Calculated properties

Ni(CH3N(CH3)CH2CHN(CH3)CH3)Cl2/Ni(111) adsorption system | rev-vdW-DF2 (remark: some starts fell apart, so it may be short-lived) | shortest adsorbate-to-substrate N–Ni bond distance 2.03 Å